K2 Mg1 Se3 Si1 Te1 (space group #8) was studied in PBEsol, where its mass density equals 3.748 g/cm^3, its average nearest-neighbor distance equals 2.621 Å, its lattice parameter along the a axis equals 6.711 Å, its lattice constant b equals 11.57 Å, its unit-cell parameter c equals 6.499 Å and its conventional unit-cell parameter β equals 119.6 degrees.
Within r2SCAN, Ru1 Sc6 Se2 (space group #189) is found to have a mass density of 4.851 g/cm^3, an average nearest-neighbor distance of 2.792 Å, a lattice parameter along the a axis of 7.448 Å, a unit-cell parameter c of 3.768 Å and an average Se-site bond length (9 nearest neighbors) of 2.924 Å.
ordered ZnS₀.₆Se₀.₄ (space group #8) was studied in r2SCAN, where its mass density equals 4.646 g/cm^3, its average nearest-neighbor distance equals 2.356 Å, its lattice parameter along the a axis equals 12.89 Å, its lattice constant b equals 3.889 Å, its unit-cell parameter c equals 9.524 Å and its conventional unit-cell parameter β equals 119.5 degrees.
Within PBEsol, F2 Ge2 O1 (space group #137) is found to have a mass density of 4.372 g/cm^3, an average nearest-neighbor distance of 1.961 Å, a lattice parameter along the a axis of 7.340 Å, a unit-cell parameter c of 5.620 Å and an average Ge-site bond length (6 nearest neighbors) of 2.336 Å.
Ni7 Zn3 (space group #12) (collinear AFM, moments changing sign from one (010) plane to the next) was studied in PBEsol (remark: doubtful: a label or description may not fit the structure that was computed), where its mass density equals 9.167 g/cm^3 and its average nearest-neighbor distance equals 2.455 Å.
K2InScI6 (space group R3) was studied in HSE06, where its mass density equals 3.630 g/cm^3, its average nearest-neighbor distance equals 3.081 Å, its lattice parameter along the a axis equals 8.518 Å, its unit-cell parameter c equals 21.83 Å and its average Sc-site bond length (6 nearest neighbors) equals 2.906 Å.
Within r2SCAN, Au5 Nb3 (space group #123) is found to have a mass density of 14.85 g/cm^3, an average nearest-neighbor distance of 2.813 Å, a lattice parameter along the a axis of 3.515 Å, a unit-cell parameter c of 11.43 Å and an average Nb-site bond length (10 nearest neighbors) of 2.860 Å.
Within r2SCAN, Ge2 Hf2 Zr1 (space group #127) is found to have a mass density of 10.38 g/cm^3, an average nearest-neighbor distance of 2.708 Å, a lattice parameter along the a axis of 7.165 Å, a unit-cell parameter c of 3.700 Å and an average Zr-site bond length (4 nearest neighbors) of 2.813 Å.
Within HSE06, Rb2PbSn2Se4 (space group C2/m) is found to have a mass density of 5.160 g/cm^3, an average nearest-neighbor distance of 2.885 Å, a lattice parameter along the a axis of 18.05 Å, a lattice constant b of 4.233 Å, a unit-cell parameter c of 8.891 Å and a conventional unit-cell parameter β of 118.1 degrees.
Hf1 O4 Si1 (space group #65) was studied in r2SCAN, where its mass density equals 7.386 g/cm^3, its average nearest-neighbor distance equals 1.844 Å, its lattice parameter along the a axis equals 6.325 Å, its lattice constant b equals 6.517 Å, its unit-cell parameter c equals 2.951 Å and its average Hf-site bond length (6 nearest neighbors) equals 2.058 Å. Experiment gives Hf1 O4 Si1 (hafnon, I41/amd) a density of 6.97 g/cm³ (calculated from X-ray cell, synthetic).
Au3 Cu3 Pt2 (space group #6) (Pm atomic arrangement with 33% mixed pairs) was studied in r2SCAN, where its mass density equals 16.31 g/cm^3, its average nearest-neighbor distance equals 2.639 Å, its lattice parameter along the a axis equals 4.791 Å, its lattice constant b equals 2.779 Å, its unit-cell parameter c equals 9.108 Å and its conventional unit-cell parameter β equals 100.4 degrees.
Within r2SCAN, Co2 Fe1 Ga2 Ir2 Zn1 (space group #115) is found to have a mass density of 12.37 g/cm^3 and an average nearest-neighbor distance of 2.545 Å.
Within HSE06, Br6 Cs2 Th1 (space group #225) is found to have a mass density of 4.276 g/cm^3, an average nearest-neighbor distance of 3.107 Å, a lattice parameter along the a axis of 11.49 Å and an average distance from the Br site to the atoms in its nearest-neighbour shell of 2.833 Å.
Within PBEsol, Co1 Mg1 Mn1 Pt1 (space group #131) is found to have a mass density of 10.35 g/cm^3 and an average nearest-neighbor distance of 2.594 Å.
NbMo2S3Se3 (space group Cm) was studied in r2SCAN+D3(BJ), where its mass density equals 5.828 g/cm^3, its average nearest-neighbor distance equals 2.455 Å, its lattice parameter along the a axis equals 12.55 Å, its lattice constant b equals 3.304 Å, its unit-cell parameter c equals 9.875 Å and its conventional unit-cell parameter β equals 120.7 degrees.
Within r2SCAN, RhMn3Ag2 (space group Amm2) (remark: not the ground state) is found to have a mass density of 8.485 g/cm^3, an average nearest-neighbor distance of 2.705 Å, a lattice parameter along the a axis of 4.685 Å, a lattice constant b of 8.318 Å, a unit-cell parameter c of 4.856 Å and an average Mn-site bond length (12 nearest neighbors) of 2.818 Å.